{"compound": "NaLiLa6Co4Zn2B4", "space_group": "#99", "method": "r2SCAN+rVV10", "mean atomic volume [Å3/atom]": 20.7}
{"compound": "LuNb3O6", "space_group": "R-3", "system": "interstitial He", "method": "DFT (r2SCAN)", "net spin moment change of the simulation cell after inserting one helium atom [μB]": 0.00}
{"compound": "ZrPd3", "space_group": "P63/mmc", "method": "DFT (r2SCAN)", "D_calc [g/cm^3]": 10.64, "energy relative to the most stable decomposition products [meV per atom]": 19, "energy of cohesion [eV per atom]": 5.32, "total density of states (TDOS) at EF [per eV per atom]": 0.37}
{"compound": "Li2HfO3", "space_group": "#12", "method": "DFT (r2SCAN)", "incompressibility [GPa]": 100}
{"compound": "TiB", "space_group": "#63", "method": "DFT (r2SCAN)", "shear modulus [GPa]": 203, "modulus of elasticity [GPa]": 463, "expt.": "TiB (Pnma): Young's modulus = 371 GPa"}
{"compound": "CaLaAlO4", "space_group": "#107", "method": "hybrid DFT (HSE06)", "calculated E_gap [eV]": 4.48}
{"compound": "(001) Na4CuSc2In3ZrS12 surface", "space_group": "#12", "system": "slab: large", "method": "the study of adsorption in HSE06+D4 (starting from r2SCAN+rVV10's structures)", "adsorption energy E_ads of H2O calculated using HSE06 with the D4 dispersion correction [eV]": -0.64}
{"compound": "Co3Ge", "space_group": "#225", "method": "DFT (r2SCAN)", "shear modulus [GPa]": 81, "modulus of elasticity [GPa]": 215}
{"compound": "W3TeS5", "space_group": "#8", "method": "DD-RSH-CAM with spin-orbit coupling", "calculated E_gap [eV]": 1.21}
{"compound": "MgHfGe3O9", "space_group": "R-3", "method": "DFT (r2SCAN)", "D_calc [g/cm^3]": 6.63, "energy relative to the most stable decomposition products [meV per atom]": 24, "energy of cohesion [eV per atom]": 5.65}
{"compound": "RaB6", "space_group": "#221", "method": "r2SCAN+rVV10", "mean atomic volume [Å3/atom]": 11.5}
{"compound": "Ba3Lu2WO9", "space_group": "#164", "method": "DFT (r2SCAN)", "net magnetic moment μ [μB/atom]": 0.00}
{"compound": "Ru2Se3S", "space_group": "#4", "method": "hybrid DFT (HSE06)", "calculated smallest valence-to-conduction band separation at the same k-point [eV]": 1.44, "calculated band-gap energy (incl. SOC) [eV]": 1.24}
{"compound": "Li3Cu3P2Se8", "space_group": "#217", "method": "r2SCAN+rVV10", "enthalpy of formation [eV per atom]": -0.48}
{"compound": "CsGa3Th3Te3", "space_group": "#12", "method": "r2SCAN+rVV10", "mean atomic volume [Å3/atom]": 33.0}
{"compound": "Fe2GaV3O12", "space_group": "#2", "method": "r2SCAN+U", "D_calc [g/cm^3]": 3.77, "energy relative to the most stable decomposition products [meV per atom]": -1}
{"compound": "Hg5CdTe2S4", "space_group": "C2", "method": "r2SCAN+rVV10", "enthalpy of formation [eV per atom]": -0.27}
{"compound": "RbY3Hf2O9", "space_group": "#4", "method": "hybrid DFT (HSE06)", "calculated E_gap [eV]": 5.27}
{"compound": "Na8HgTe4", "space_group": "P4/mmm", "method": "G0W0 with spin-orbit coupling", "calculated E_gap [eV]": 2.25}
{"compound": "TiS", "space_group": "#160", "method": "r2SCAN+rVV10", "D_calc [g/cm^3]": 4.06, "energy relative to the most stable decomposition products [meV per atom]": 274, "energy of cohesion [eV per atom]": 5.42, "total density of states (TDOS) at EF [per eV per atom]": 0.40, "expt.": "TiS (hexagonal, P63/mmc): density = 4.46 g/cm³ (theoretical density)"}
{"compound": "TlBiTe2", "space_group": "#166", "method": "hybrid DFT (HSE06)", "calculated E_gap [eV]": 0.68}
{"compound": "Ga15TiSn7IrO40", "space_group": "#1", "method": "r2SCANh", "mean atomic volume [Å3/atom]": 11.9}
{"compound": "Sr(NO3)2", "space_group": "#205", "method": "hybrid DFT (HSE06)", "calculated smallest valence-to-conduction band separation at the same k-point [eV]": 5.88, "calculated band-gap energy (incl. SOC) [eV]": 5.88}
{"compound": "W3N4", "space_group": "#220", "method": "hybrid DFT (HSE06)", "net magnetic moment μ [μB/atom]": 0.00}
{"compound": "Zn26SnTe27", "space_group": "#8", "system": "NM calculation", "method": "r2SCAN+rVV10", "enthalpy of formation [eV per atom]": -0.50}
{"compound": "(001) Pd2Th5O12 surface", "space_group": "#65", "method": "DFT (r2SCAN)", "CH4 adsorption energy ΔE_ads in the molecular state from r2SCAN [eV]": -0.09}
{"compound": "NaBaBi(BO3)2", "space_group": "#2", "method": "r2SCAN+rVV10", "electron band mass [m₀]": 1.01}
{"compound": "LuNi4In", "space_group": "#216", "method": "DFT (r2SCAN)", "incompressibility [GPa]": 157}
{"compound": "MgBe2S3", "space_group": "Cmc21", "system": "P on S's site", "method": "r2SCAN+rVV10, against HSE06's band edges", "donor ionization energy [eV]": 3.75, "energy of the defect's acceptor level (E_VBM = 0) [eV]": 1.71, "deepest defect level measured from the nearest band edge [eV]": 1.71, "acceptor-related emission peak energy [eV]": 2.86, "defect capture barrier Eb (classical) [eV]": 4.11}
{"compound": "Ni2ZnGe3", "space_group": "#160", "method": "DFT (r2SCAN)", "calculated E_gap [eV]": 0.00}
{"compound": "GdSiBO5", "space_group": "#14", "method": "DFT (r2SCAN)", "remark": "the magnetic order is undecided", "net magnetic moment μ [μB/atom]": 0.00}
{"compound": "Li8MgNi", "space_group": "#99", "method": "DFT (r2SCAN)", "D_calc [g/cm^3]": 1.20, "energy relative to the most stable decomposition products [meV per atom]": 21, "energy of cohesion [eV per atom]": 1.91, "total density of states (TDOS) at EF [per eV per atom]": 0.44}